Computed values

Task: estimate the RPBE result for hexagonal CdS (P63mc) (WZ, (0001)[1-100] shear loading, other σij = 0) (remark: not checked against measurements).
Answer: engineering shear strain γ at the ideal shear strength 31.5 %

Task: estimate the RPBE result for tetragonal Pt2Si (I4/mmm) (shear plane (010), shear direction [100], remaining stresses zero) (remark: not checked against measurements; the crystal gives way abruptly).
Answer: engineering shear strain γ at the ideal shear strength 3.9 %

Task: estimate the RPBE result for cubic RuSi (Pm-3m) (shear plane (110), shear direction [1-11], remaining stresses zero) (remark: not checked against measurements; in r2SCAN an instability sets in before the peak).
Answer: engineering shear strain γ at the ideal shear strength 21 %

Q: What does r²SCAN give for cubic Ru (Fm-3m) (shear plane (001), shear direction [100], remaining stresses zero) (remark: not checked against measurements; in r2SCAN an instability sets in before the peak)?
A: The engineering shear strain γ at the ideal shear strength is 21.9 %.

Task: estimate the GGA-PBEsol result for tetragonal IrO2 (P42/mnm) (rutile-type lattice, shear plane (110), shear direction [001], with relaxation of all other stresses) (remark: not checked against measurements; in r2SCAN an instability sets in before the peak).
Answer: engineering shear strain γ at the ideal shear strength 31.5 %

Task: estimate the RPBE result for cubic CoSi2 (Fm-3m) (fluorite structure, (110)[1-10] shear, other stress components relaxed) (remark: not checked against measurements; in r2SCAN an instability sets in before the peak).
Answer: engineering shear strain γ at the ideal shear strength 49 %

Q: What does r²SCAN give for InAs (F-43m) (in shear on (111) along [11-2], other stresses relaxed) (remark: not checked against measurements)?
A: The engineering shear strain γ at the ideal shear strength is 35 %.

Task: estimate the RPBE result for hexagonal Os (P63/mmc) (shear plane (0001), shear direction [1-100], remaining stresses zero) (remark: not checked against measurements).
Answer: engineering shear strain γ at the ideal shear strength 12.6 %

Q: What does RPBE give for Si2N2O (Cmc21) (sinoite structure, axes c < b < a, in shear on (001) along [010], other stresses relaxed) (remark: not checked against measurements)?
A: The engineering shear strain γ at the ideal shear strength is 21.9 %.

Task: estimate the RPBE result for orthorhombic HfSi2 (Cmcm) (C49-type, c < a < b, shear on the (100) plane in the [001] direction, all other stresses relaxed) (remark: not checked against measurements; in r2SCAN an instability sets in before the peak).
Answer: engineering shear strain γ at the ideal shear strength 24.5 %

Q: What does RPBE give for TiB2 (P6/mmm) (AlB2-type structure, in shear on (0001) along [2-1-10], other stresses relaxed) (remark: not checked against measurements)?
A: The engineering shear strain γ at the ideal shear strength is 28 %.

Q: What does RPBE give for RhSi (P213) (B20 structure, in shear on (001) along [010], other stresses relaxed) (remark: not checked against measurements)?
A: The engineering shear strain γ at the ideal shear strength is 15.8 %.

Task: estimate the GGA-PBEsol result for cubic NbC (Fm-3m) (shear plane (110), shear direction [1-10], remaining stresses zero) (remark: not checked against measurements; in r2SCAN an instability sets in before the peak).
Answer: engineering shear strain γ at the ideal shear strength 21 %

Q: What does GGA-PBEsol give for tetragonal TaAl3 (I4/mmm) (D0₂₂, (001)[110] shear, other stress components relaxed) (remark: not checked against measurements; in r2SCAN an instability sets in before the peak)?
A: The engineering shear strain γ at the ideal shear strength is 24.5 %.

Q: What does r²SCAN give for CuAl2 (I4/mcm) (C16 structure, in shear on (011) along [11-1], other stresses relaxed) (remark: not checked against measurements)?
A: The engineering shear strain γ at the ideal shear strength is 22.6 %.